According to r2SCAN+SOC, the titanium gold arsenide Ti6AuAs2 (P-62m) has a density of states N(E) averaged over approximately EF ± 0.2 eV of 0.648 states/eV per atom. According to LDA, Fe7Co (Im-3m) has a density of states N(E) averaged over approximately EF ± 0.2 eV of 1.037 states/eV per atom, a spin polarization near EF of 19.50 % and a largest single-site spin moment (m_max) of 2.153 μ_B. At the BLYP level, MoWSi2C4 (P3m1) shows a density of states N(E) averaged over approximately EF ± 0.2 eV of 0.492 states/eV per atom. According to LDA (VWN), the W-Fe-Ni compound WFe2Ni (P4/mmm) (pressure: 2.5 GPa) has a density of states N(E) averaged over approximately EF ± 0.2 eV of 0.928 states/eV per atom, a Fermi velocity averaged over the Fermi surface of 2.470 10⁵ m/s, a spin polarization near EF of -22.45 % and a largest single-site spin moment (m_max) of 0.917 μ_B. According to PBEsol, WPdNi2 (I-4m2) has a density of states N(E) averaged over approximately EF ± 0.2 eV of 0.641 states/eV per atom, a Fermi velocity averaged over the Fermi surface of 3.370 10⁵ m/s, an arithmetic mean of the Voigt and Reuss shear moduli of 103.4 GPa, a polycrystalline Young's modulus (Hill) of 275.0 GPa, a c11 of 342.8 GPa and a c12 of 258.9 GPa. According to r2SCAN, the calcium rhodium carbide Ca3RhC4 (C2/m) has a density of states N(E) averaged over approximately EF ± 0.2 eV of 0.205 states/eV per atom. According to HSE06, MoPt2-type VPt2 ((001) in-plane biaxial strain of -1%) has a density of states N(E) averaged over approximately EF ± 0.2 eV of 0.468 states/eV per atom, a Fermi velocity averaged over the Fermi surface of 6.817 10⁵ m/s, an E(ε) − E(0) of 4.333 meV atom⁻¹ and a mean in-plane stress σ∥ (positive = tensile) of -4.958 GPa. At the vdW-DF3-opt2 level, ZrAl2 (zirconium dialuminide) (P6/mmm) shows a density of states N(E) averaged over approximately EF ± 0.2 eV of 0.400 states/eV per atom and a Fermi velocity averaged over the Fermi surface of 6.186 10⁵ m/s. At the LDA level, the W-Cu-Pd compound W2CuPd3 (Pmm2) (keeping the W2PtPd3 lattice) shows a density of states N(E) averaged over approximately EF ± 0.2 eV of 0.589 states/eV per atom. According to PBEsol, K3NaN4Br2 (Cm) has a density of states N(E) averaged over approximately EF ± 0.2 eV of 0.558 states/eV per atom, an arithmetic mean of the Voigt and Reuss shear moduli of 8.78 GPa, a polycrystalline Young's modulus (Hill) of 22.58 GPa, a Poisson's ratio (Hill) of 0.285, a polycrystalline P-wave velocity of 3.389 km/s and a speed of sound (shear waves, polycrystal) of 1.857 km/s. At the PBEsol level, the Cd-La-In compound Cd2La3In (P4/mmm) (remark: doubtful: the average over energy may be far from the value at the Fermi level itself, and can even change the other way) shows a density of states N(E) averaged over approximately EF ± 0.2 eV of 1.243 states/eV per atom. According to SCAN, Mn2PtGe (P4/mmm) (-1.2% uniaxial strain along [100]) has a density of states N(E) averaged over approximately EF ± 0.2 eV of 0.539 states/eV per atom, a Fermi velocity averaged over the Fermi surface of 4.803 10⁵ m/s, a spin polarization near EF of 4.90 % and a largest single-site spin moment (m_max) of 3.899 μ_B.